Calculated properties

DD-PBE0 on HSE06 geometries predicts that a zirconium–oxygen divacancy (VZr–VO) in monoclinic zirconium dioxide (charge -3, spin 1/2, on the O site with 3 Zr at a mean 2.09 Å, about C1 symmetry, nucleus: Zr with 6 O at 2.04 to 2.26 Å, with the most spin) (remark: hardly checked against measurements for such a metal; the orbital term is left out, and may be large; the isotropic part lacks core polarization) has a Zr-91 spin-dipolar hyperfine constant A_dip (A∥ = A_iso + 2A_dip) of -15.6 MHz.
r2SCAN on HSE06 geometries predicts that an oxygen divacancy (VO–VO) in ordered Hf₀.₅Zr₀.₅O₂ [Pc] (polar orthorhombic phase, Hf and Zr in alternate (001) planes, charge +1, spin 1/2, on the O site with 1 Hf and 2 Zr at a mean 2.11 Å and the O site with 2 Hf and 2 Zr at a mean 2.19 Å, about C1 symmetry, nucleus: Zr with 6 O at 2.10 to 2.21 Å, with the most spin) (remark: the isotropic part lacks core polarization; in a test radical the isotropic part was over 25% off the all-electron value) has a Zr-91 spin-dipolar hyperfine constant A_dip (A∥ = A_iso + 2A_dip) of -13.9 MHz.